Calculated properties

ωB97M-V//ωB97X-D3(BJ) predicts that the gas-phase dissociative electron attachment e⁻ + SnMe(SiH3) → SnMe⁻ + SiH3 (remark: not checked against measurements) has a thermochemical threshold energy at 0 K of 1.38 eV.
PBEsol on HSE06 geometries gives gold on a lattice site in silicon (charge +1, spin 1, about Cs symmetry, nucleus: Si with 3 Si at 2.34 to 2.35 Å and 1 Au at 2.44 Å, 2.44 Å from the atom with the most spin) (remark: the ground state is unsure; the isotropic part lacks core polarization) an isotropic ²⁹Si hyperfine coupling a of -32.3 MHz and an axial ²⁹Si hyperfine coupling b (A∥ = a + 2b) of -12.6 MHz.
B2GP-PLYP-D3(BJ)//ωB97X-D3(BJ) gives gas-phase dissociative attachment (e + Rh(CO)(N$_2$) → CO + Rh(N$_2$)⁻) (remark: not checked against measurements) a thermochemical threshold energy at 0 K of 1.06 eV.
r2SCAN + one-dimensional multiphonon theory with HSE06 coupling gives P on Si's site in β-Si3N4 (P63/m) (net spin 0 μB at charge +1 and 1 μB at charge 0) (remark: one charge is never the lowest (negative U); such values missed their lab check badly, and real capture can be far faster) a direct multiphonon capture cross-section at 300 K (hole capture at charge 0) of 3.3e-21 cm².
rev-vdW-DF2//r2SCAN+rVV10 gives the reaction Ru(EtCp)2 → C14H17Ru* + H* (by C-H scission, and then H2O leaves to the gas; Ru(EtCp)2 = bis(ethylcyclopentadienyl)ruthenium) at a full inhibitor layer of aniline (bound by aniline + OH* → C6H6N* + H2O; 3.6 per nm²), less one molecule per cell, on native cobalt oxide, modelled as wurtzite CoO(0001) with 5.7 bridging OH/nm² (lateral cell area: 1.40 nm²) (remark: not checked against measurements; an unconfirmed saddle; the reference layer relaxed to a lower form; this method nearly closes the oxide's gap) a transition-state energy (relative to the separated reactants) of 1.05 eV, an activation barrier (from the adsorbed state) of 2.05 eV and a shift of the transition-state energy by the inhibitor (inhibited less uninhibited surface, each at its best site) of 0.84 eV.
r2SCAN+rVV10 predicts that the reaction SiMe3(NMe2) → C5H14NSi* + H* (by C-H scission, on the surface's metal atoms; SiMe3(NMe2) = (dimethylamino)trimethylsilane) on W(110)-(2×1)-O (0.5 ML, threefold hollow sites) (lateral cell area: 1.13 nm²) (remark: this method missed its lab check on barriers; a lower path may exist) has an activation barrier (from the adsorbed state) of 0.39 eV and a transition-state energy (relative to the separated reactants) of -0.47 eV.
LAK on r2SCAN geometries gives an O atom (bonded to 2 In and 1 Ga; 3.28 Å from the defect) at interstitial H (charge +1; as a hydroxyl; nearest metals Zn at 2.5 Å, In at 2.5 Å, Zn at 2.7 Å, In at 2.8 Å and Ga at 3.5 Å) in amorphous In-Ga-Zn oxide (In:Ga:Zn = 3:1:2) (remark: such values missed their lab check; a learned potential made the glass; includes a lasting rearrangement of the glass) a quadrupole coupling C_Q of ¹⁷O of 5.05 MHz.
harmonic transition-state theory on optB88-vdW//rev-vdW-DF2 gives the elementary step Ru(CH3)Cl3* + * → RuCl3* + CH3* on Ru(0001) (remark: the same calculation in rev-vdW-DF2 missed its lab check on barriers; further bonds break past the saddle) a log10 of the forward rate constant in s⁻¹ (200 °C) of 8.5, a log10 of the forward rate constant in s⁻¹ (300 °C) of 9.3, a log10 of the forward rate constant in s⁻¹ (400 °C) of 9.9 and a log10 of the backward rate constant in s⁻¹ (300 °C, per site at unit coverages) of 8.9.
r2SCAN+rVV10 predicts that one CO molecule in vitreous Si$_4$O$_5$N$_2$ (most stable site in a single supercell, center 3.12 Å from the nearest unperturbed host atom, shortest guest–host distance d(O–O) = 2.99 Å, static) (remark: a learned potential made the glass; for the intact gas, which may also react with the glass) has a Bader charge of the molecule of -0.01 e, a bond length in the molecule of 1.136 Å, a largest displacement of an atom of the glass of 0.04 Å and a strain energy of the glass of 0.01 eV.
HSE06 (partly with r2SCAN force constants) + T-matrix and Boltzmann transport gives interstitial Li in zinc-blende GeSi (F-43m) (ordered model, charge +1, no free-carrier scattering, 1e20 defects/cm³) (remark: the same calculation in r2SCAN missed its lab check on dopants that give free carriers; the real, disordered material conducts heat much less well) a mean phonon-defect scattering rate from the force-constant change alone (0.5 THz) of 0.00060 ns⁻¹, a mean phonon-defect scattering rate from the force-constant change alone (1 THz) of 0.011 ns⁻¹, a mean phonon-defect scattering rate from the force-constant change alone (1.5 THz) of 0.070 ns⁻¹, a mean phonon-defect scattering rate from the force-constant change alone (2 THz) of 0.35 ns⁻¹, a mean phonon-defect scattering rate from the force-constant change alone (3 THz) of 11 ns⁻¹ and a mean phonon-defect scattering rate from the force-constant change alone (4 THz) of 27 ns⁻¹.
ωB97M-V//ωB97X-D3(BJ) gives gaseous InMe2(Me-amd) (name: (N,N'-dimethylacetamidinato)dimethylindium) (remark: not checked against measurements; the ion is at best metastable) an adiabatic electron affinity (the anion is rearranged) of -0.37 eV and an anion vertical detachment energy (the anion is rearranged) of 1.79 eV.
LAK on r2SCAN geometries predicts that an O atom (bonded to 2 In and 1 Ga; 3.83 Å from the defect) at an O vacancy holding one H (charge +1; as H on metal; the missing O was bonded to 2 In and 1 Zn; nearest metals In at 2.0 Å, In at 2.2 Å, Zn at 2.6 Å, Ga at 3.4 Å and Ga at 3.6 Å) in amorphous-phase InGaZnO$_4$ (remark: such values missed their lab check; a learned potential made the glass; includes a lasting rearrangement of the glass) has a quadrupole coupling C_Q of ¹⁷O of 2.93 MHz.